Calculations on SrSi6N8 [Imm2] (-1.5% [001] uniaxial strain) with DFT-PBEsol yield a ΔE vs. the undeformed cell of 2.774 meV/atom and a σ (uniaxial, tension positive) of -4.888 GPa.

Calculations on tin(II) sulfide (SnS) [Pnma] (under biaxial strain of -0.8% in the (010) plane) with DFT-PBEsol yield a ΔE vs. the undeformed cell of 0.659 meV/atom and a direction-averaged in-plane stress σip (positive for tension) of -0.525 GPa.